Simulation summary

| Crystal | Case | Method | Remark | Result |
|---|---|---|---|---|
| bare Rh(111) | C atom (bonded to 3 H and Si; C-Si 1.89 Å) of intact adsorbed SiMe4, coverage 1.01 per nm² | PBEsol ΔSCF on r2SCAN+rVV10 geometries | its lab check passed, but had no case like this | C 1s XPS peak position on a Fermi-referenced binding-energy scale calibrated with one measured line 283.23 eV |
| substitutional nitrogen impurity (N_O) in amorphous InGaZnO4 | at an O site originally bonded to Ga at 1.93 Å, Zn at 1.95 Å, Ga at 1.97 Å | HISS | a learned potential made the glass; not checked against measurements, and a related check on crystals missed; a single hole may be bound too weakly; one site in one model; includes a lasting rearrangement of the glass | effective correlation energy U_eff 0.78 eV |